Computed values

[DFT (r2SCAN)] In2GaSb3 [P3m1] (remark: doubtful: it includes the strain energy of another functional's geometry): formation energy from the elements = -0.22 eV/atom
[PET-OMat-S (machine-learned potential)] InGa2P3 [I-4m2]: formation energy from the elements = -0.34 eV/atom
[revPBE] Ta3VSe10 [Pm]: formation energy from the elements = -0.36 eV/atom
[DFT (LDA)] MgAl2NbO6 [R32]: formation energy from the elements = -2.97 eV/atom
[DFT-PBE] CrNbS4 [Cmmm] (remark: doubtful: it includes the strain energy of another functional's geometry): formation energy from the elements = -0.70 eV/atom
[DFT-PBE] SrNi2In3 [P6/mmm]: formation energy from the elements = -0.23 eV/atom
[DFT-PBE] CSi3O8 [Cmmm]: formation energy from the elements = -1.71 eV/atom
[DFT (LDA)] ZrSi2Nb2N5 [R3m] (remark: doubtful: it includes the strain energy of another functional's geometry): formation energy from the elements = -1.29 eV/atom